Simulation summary

Calculations on the Niᵢ defect in Sc₂Se₂S [No. 12] with r²SCAN, against HSE06's band edges yield a donor ionisation energy (EC − ED) of 0.48 eV and a distance of the deepest charge transition level from the closer band edge of 0.52 eV.